DFT results

Formula & Symmetry & Theory & Volume per atom [Å³ per atom] \\
\hline
PdNiSb & No. 216 & MS2 & 16.7 \\
Y$_{2}$Ir$_{2}$Cd & No. 71 & HSE06 hybrid DFT & 21.4 \\